Calculations on B2 NiMn (No. 221) with RPBE (remark: doubtful: it includes the strain energy of another functional's geometry) yield a formation energy of -0.1 eV/atom.